NbK₃Se₄ (Pnma, orthorhombic)
functional: HSE
calculated band-gap energy: 2.66 eV

La2SiP (Cmcm)
functional: r²SCAN+rVV10
intensity reflection coefficient at 450 nm: 36 %
intensity reflection coefficient at 550 nm: 36 %
intensity reflection coefficient at 633 nm: 38 %
intensity reflection coefficient at 650 nm: 38 %

Pd₃Ni₃Ge₂Si (P-62m, hexagonal)
functional: r²SCAN
abs. cross section per particle volume (small sphere in water, 400–700 nm): 15 μm²/μm³
abs. cross section per particle volume (small sphere in water, 700–1350 nm): 4.3 μm²/μm³

K2ZnCl4 (Pna21)
functional: r²SCAN+rVV10 shifted to the HSE06 gap
long-wavelength refractive index: 1.63
electronic contribution to the dielectric constant: 2.65
RI at 589 nm: 1.65
double refraction at long wavelengths: 0.023
Δn(589 nm): 0.024
Abbe number: 48

ScBiTe₃ (R3m, rhombohedral)
functional: r²SCAN+rVV10 shifted to the HSE06 gap
long-wavelength refractive index: 3.90
electronic contribution to the dielectric constant: 15.2
RI at 589 nm: 5.12
double refraction at long wavelengths: 0.127
Δn(589 nm): 0.303
direct-transition absorption onset at α = 1 × 10⁴ cm⁻¹: 1.44 eV

La3Ni2Ge4 (C2/m)
functional: r²SCAN
unscreened intraband plasma energy: 2.46 eV
smallest principal value of unscreened ħω_p: 1.66 eV
lowest plasmon excitation energy: 13.65 eV
α_s (opaque sample): 52 %
T_lum (film thickness 10 nm): 32 %
width of the hyperbolic region: 0.00 eV

WNb₃ (Fm-3m, cubic)
functional: r²SCAN
E_form: -0.02 eV/atom

Re₄Sr₁₁O₂₄ (I4₁/a, tetragonal)
functional: r²SCAN
E_form: -2.70 eV/atom

Cd₂AsBr (I-42d, tetragonal)
functional: HSE
calculated band-gap energy: 1.38 eV

Ba₄GeSiS₈ (Pmc2₁, orthorhombic)
functional: r²SCAN+rVV10
5p orbital population per Ba atom (occupied states): 6.0
barium 5p band centre (filled states only, valence band top at zero): -12.05 eV
4s orbital population per Ge atom (occupied states): 1.1
germanium 4s band centre (filled states only, valence band top at zero): -10.09 eV
4p orbital population per Ge atom (occupied states): 2.3
3p orbital population per Si atom (occupied states): 2.3

GaRu₄Mn₂Ge (R-3m, rhombohedral)
functional: r²SCAN
CIE 1976 lightness: 79
CIELAB a* (+ red, − green): -1
b*: -1
C*: 1

Hf₅CN₄ (R-3m, rhombohedral)
functional: r²SCAN
⟨V_Bader⟩(Hf): 11.1 Å³
⟨V_Bader⟩(C): 13.3 Å³
⟨V_Bader⟩(N): 12.3 Å³

La3Ga2Al3 (Cmcm)
functional: r²SCAN
atomic volume: 26.0 Å3/atom

TcSrO₄I (C2/m, monoclinic)
functional: r²SCAN+rVV10
E_form: -1.94 eV/atom

K2ScCrS4 (P2/m)
functional: r²SCAN
⟨V_Bader⟩(K): 20.0 Å³
⟨V_Bader⟩(Sc): 10.1 Å³
⟨V_Bader⟩(Cr): 10.4 Å³
⟨V_Bader⟩(S): 28.3 Å³

Al₂ZnFe₅ (I4/mmm, tetragonal)
functional: r²SCAN
Zn local moment: -0.07 Bohr magnetons
Al local moment: -0.11 Bohr magnetons

UHg₃F₆ (P-31m, trigonal)
functional: r²SCAN+rVV10
principal EFG component V_zz at the F site: 3.98 ×10²¹ V/m²
asymmetry parameter of the electric field gradient at F: 0.35

MoPa₂Si₂ (P4/mbm, tetragonal)
functional: r²SCAN
calculated SOC-corrected band gap: 0.00 eV

Al₄RuMg (Pmma, orthorhombic)
functional: r²SCAN
Ru NQCC (absolute value): 47.1 MHz
highest pure quadrupole resonance frequency of ruthenium: 14.1 MHz

LiGdPdSn (F-43m)
functional: r²SCAN
bulk elastic modulus: 87 GPa

BaAl2SiS6 (P1)
functional: r²SCAN
rigidity modulus: 20.3 GPa
Young's modulus E: 51.5 GPa
Poisson ratio: 0.27
mass per unit volume: 2.95 g cm⁻³
bulk modulus −V(∂P/∂V): 36.5 GPa
universal anisotropy index A^U: 1.4

In₃Ag₈Sr₃ (C2/m, monoclinic)
functional: r²SCAN
atomic volume: 23.8 Å3/atom

Ga₂Ru₂Y (I4/mmm, tetragonal)
functional: r²SCAN
unscreened intraband plasma energy: 4.38 eV
smallest principal value of unscreened ħω_p: 2.00 eV
lowest plasmon excitation energy: 15.21 eV
−ε′/ε″ (633 nm): 0.06
α_s (opaque sample): 39 %
T_lum (film thickness 10 nm): 20 %

In₂Mg₂Ca (I4/mmm, tetragonal)
functional: r²SCAN
atomic volume: 26.5 Å3/atom